Simulation summary

HfZrTiNi (I4/mmm, tetragonal) / optB88-vdW / calculated energy band gap 0.00 eV
Mg$_{14}$NiSn (Amm2, orthorhombic), neutral magnesium-site vacancy (VMg) (site 1 of 7), 32-atom supercell, elemental reference states / BLYP (remark: doubtful: it includes the strain energy of another functional's geometry) / E$_{form}$ 0.43 eV
Ir2PdZn4 (I4/mmm) / DFT-r2SCAN / average DOS within approximately ±0.4 eV of the Fermi level 0.232 states/eV per atom
Ag$_3$In (C2/m, monoclinic), cadmium replacing indium (CdIn), 1/8 substitution / DFT-r2SCAN / average DOS within approximately ±0.4 eV of the Fermi level 0.295 states/eV per atom
Sc5CO5 (C2/m) / MACE-MPA-0 (machine-learned potential) / min. optical phonon freq. at Γ (imag. as negative) 130.6 cm-1
Ca$_2$H$_3$Br (P$\bar{3}$m1, trigonal), neutral calcium-site vacancy (VCa), simulation box of 54 atoms / DFT-r2SCAN (remark: doubtful: the cell, or its vacuum, may be too small for this result) / calculated widest band gap in the vicinity of the Fermi level 3.131 eV / calculated energy of the lowest unoccupied state relative to the highest occupied state 3.131 eV
Cs$_2$CaMgBi$_2$ (P$\bar{4}$m2, tetragonal) / DFT-PBEsol / hole effective mass (harmonic mean over directions) 0.664 mₑ
hcp Ca (P63/mmc), (0001) surface, 16.0 Å film / MEAM (force field) / surface energy σ 0.35 J m-2
ZrNbTaAu$_2$ (Cmcm, orthorhombic) / HSE12 / average DOS within approximately ±0.4 eV of the Fermi level 0.497 states/eV per atom / ΔH$_{mix}$ relative to Nb$_2$TaAu$_2$ (I4/mmm) and Zr$_2$TaAu$_2$ (I4/mmm) -9.974 meV atom⁻¹
SrCu$_2$AsSb (P4/nmm, tetragonal), (100) face, 8.8 Å thick film / DFT-HSE06 (remark: doubtful: it includes the strain energy of another functional's geometry) / surface energy σ 0.70 J m-2
Ba$_3$CrO$_5$ (I4/mcm, tetragonal), neutral barium-site vacancy (VBa) (8-fold site), simulation box of 36 atoms / r2SCAN+rVV10 / cell spin magnetic moment 6 μ_B / max. atomic spin moment m$_s$ 1.351 μ_B
Au$_3$Ag$_7$ (C2/m, monoclinic), (001) face, 14.3 Å thick film / DFT-HSE06 / work function 4.34 eV
Ba$_2$Ag$_4$Zn$_3$Ga (P$\bar{4}$m2, tetragonal), neutral silver-site vacancy (VAg) (site 2 of 3), 30-atom supercell, elemental reference states / PET-OMAD-S (machine-learned potential) / E$_{form}$ 0.60 eV
Cu3Au-type Ni$_3$Sn, yttrium replacing tin (YSn), 1/8 substitution / PET-OMAD-S (machine-learned potential) / energy of substitution 0.16 eV
Rh2PtIn (I4/mmm) / MS-B86bl (remark: doubtful: it includes the strain energy of another functional's geometry) / E$_{form}$ -0.20 eV per atom
TiHfTaSe$_6$ (Cm, monoclinic) / rVV10 / E$_{form}$ -1.01 eV per atom
Be$_2$HgZnSeTe$_3$ (Pmm2, orthorhombic) / PET-MAD-S 1.6 (machine-learned potential) / average volume per atom 25.6 Å^3/atom
Sr$_3$Zr$_2$PbO$_9$ (P$\bar{3}$m1, trigonal) / DFT-PBEsol / effective mass of electrons 0.65 mₑ
Pt2Ni5 (C2/m) / DFT-PBEsol / average volume per atom 11.8 Å^3/atom
HfMn$_4$Ga (F$\bar{4}$3m, cubic), neutral interstitial carbon (C$_{i}$), 24-atom supercell, elemental reference states / DFT-PBEsol / E$_{form}$ 1.13 eV
Ba$_3$In$_5$ (P6$_3$/mmc, hexagonal), neutral indium-site vacancy (VIn) (10-fold site), Ba-rich limit, 32-atom supercell / DFT-HSE06 (remark: doubtful: it includes the strain energy of another functional's geometry) / E$_{form}$ 0.75 eV
Pt$_7$Ag$_5$ (P2/m, monoclinic) / DFT-r2SCAN / lattice parameter along the a axis 6.301 Å / b 4.004 Å / cell length c 7.985 Å / ρ 16.54 g/cm^3 / average nearest-neighbour interatomic distance 2.783 Å / β (conventional cell) 108.3 deg
Cu$_2$CdSiS$_4$ (I$\bar{4}$2m, tetragonal), (100) face, 10.8 Å thick film / HISS / calculated energy band gap 2.43 eV [lab value: bulk Cu2CdSiS4 (wurtz-stannite, Pmn21): band gap = 2.45 eV (300 K, indirect)]
Hf$_2$Ta$_2$SSe$_7$ (P3m1, trigonal), niobium replacing tantalum (NbTa) (next to 3 S and 3 Se), 1/6 substitution / r2SCAN+D3(BJ) / lattice parameter along the a axis 3.609 Å / cell length c 24.68 Å / mean dopant-site bond length (CN = 6) 2.589 Å / relative change in volume per atom 0.008 %
ZrIn$_2$Al (I4/mmm, tetragonal), (100) face, 6.2 Å thick film / DFT-r2SCAN / surface energy σ 1.37 J m-2
Y8P3Se4S (R-3m), neutral Y vacancy (next to 2 P, 1 S and 3 Se), 32-atom cell / DFT-r2SCAN / mean outward displacement of first-shell atoms from the defect site 0.025 Å / maximum host-atom displacement 0.064 Å
La$_6$RhCo$_2$ (P$\bar{3}$1m, trigonal), (11$\bar{2}$0) face, 7.0 Å thick film / HISS / work function 2.63 eV
MgLaNi2Ga2 (P-3m1), neutral Ga vacancy, 24-atom cell, from the pure elements / optPBE-vdW (remark: doubtful: it includes the strain energy of another functional's geometry) / E$_{form}$ 1.98 eV
Cs$_2$NiCl$_5$ (I4mm, tetragonal) / DFT-HSE06 / max. atomic spin moment m$_s$ 0.830 μ_B
SnPb$_2$Mg$_2$Se$_2$Te$_3$ (Imm2, orthorhombic) / DFT-HSE06 / average volume per atom 28.8 Å^3/atom
Y3Ru2Ge4 (C2/m), (010) surface, 6.4 Å film / PET-MAD-S 1.6 (machine-learned potential) / surface energy σ 1.58 J m-2
HfNAt, carbon replacing nitrogen (CN) in a sheet, 1/8 substitution / SOGGA (remark: doubtful: it includes the strain energy of another functional's geometry) / energy of substitution 3.80 eV